Formula	System	Method	Remark	Isotropic ¹⁷O hyperfine coupling [MHz]	Principal ¹⁷O hyperfine value (smallest in size) [MHz]	Principal ¹⁷O hyperfine value (middle in size) [MHz]	Principal ¹⁷O hyperfine value (largest in size) [MHz]
amorphous 1:1:2 indium-gallium-zinc oxide	O atom (neighbours Ga at 1.83 Å (which has 4 O), In at 2.03 Å (4 O), In at 2.14 Å (6 O); 4.2 Å from the defect) at an O vacancy holding one H (charge 0; as H on metal; the missing O was bonded to 1 In and 2 Zn; nearest metals Zn at 1.7 Å, Zn at 2.0 Å, In at 2.3 Å, Zn at 3.0 Å and Zn at 3.1 Å)	r2SCAN	not checked against measurements; a learned potential made the glass; this form is never the stable one in HSE06	-36.6	-24.7	-25.0	-60.0